DFT results

r²SCAN+rVV10 run on bare NiAl(110), surface Al atom (bonded to 6 Ni and 2 Al, and to N of the adsorbate; 0.6 Å above the adsorbate-free surface's top heavy atom) beside intact adsorbed HfCp(NMe2)3, coverage 1.08 per nm² finished: minimum Al–Ni bond length = 2.53 Å, max. Al-Ni bond distance = 3.01 Å, shortest Al–Al bond = 2.87 Å, largest bond length d(Al–Al) = 2.95 Å, substrate–adsorbate bond distance d(Al–N) = 2.09 Å